Compound & Space group & System & Method & Remark & Result & lab value \\
\hline
SrV$_{3}$NSe$_{4}$ & C2/m & - & r2SCAN & - & heat of formation -1.30 eV/atom & - \\
Cu$_{3}$FeGa$_{2}$Rh$_{2}$O$_{9}$ & P$\bar{6}$m2 & - & r2SCAN+U & - & heat of formation -1.31 eV/atom & - \\
MgCo$_{4}$Ni$_{8}$Zn$_{3}$ & Pm$\bar{3}$m & - & r2SCAN & the magnetic order is undecided & max. atomic moment 2.04 μB; saturation magnetic polarisation J$_{s}$ 0.00 T; absolute value of the spin polarization at E$_{F}$ 0.00 %; energy by which FM order is favored over the best competing order -2 meV per magnetic atom & - \\
HP-Bi$_{2}$O$_{3}$ & - & - & r2SCAN & - & elastic shear modulus 33 GPa; Young's modulus (Y) 78 GPa & Bi2O3 (β (tetragonal)): Young's modulus 90 GPa (490 nm film on fused quartz, (021) oriented, nanoindentation) \\
BaVSe$_{4}$ & P1 & - & r2SCAN & - & mass density 5.35 g/cc; ΔE vs. competing phases 6 meV atom⁻¹; crystal binding energy relative to isolated atoms 4.04 eV/atom & - \\
SrCoSb$_{2}$S$_{5}$ & P2$_{1}$2$_{1}$2$_{1}$ & - & r2SCAN & - & heat of formation -0.79 eV/atom & - \\
NiCoSe$_{4}$ & Pca2$_{1}$ & - & r2SCAN & - & mass density 6.81 g/cc; ΔE vs. competing phases 14 meV atom⁻¹; crystal binding energy relative to isolated atoms 3.57 eV/atom; DOS at E$_{F}$ 0.21 per eV per atom & - \\
Cu$_{2}$Mg$_{2}$O$_{3}$ & P222 & ISPIN = 1 & r2SCAN & - & mass density 4.89 g/cc; crystal binding energy relative to isolated atoms 4.68 eV/atom & - \\